Task: estimate the r2SCAN result for Ti at the Zr position in ZrPd2Cu (No. 59) (on 1 of 8 sublattice sites).
Answer: density of states within about 0.4 eV of the Fermi energy 0.425 states/eV per atom

Q: What does PET-OMAD-S (machine-learned potential) give for a neutral Pt vacancy in Rh3PtAl4 (No. 123) (relative to the pure elements, supercell of 32 atoms) (remark: doubtful: it relaxed to a cell whose proportions differ from the given one's by over 8%)?
A: The formation energy E_f is 1.7 eV.